When the zirconium hafnium hydride ZrHfH₄ in No. 12 is calculated with PBE, the heat of formation is -0.5 eV/atom.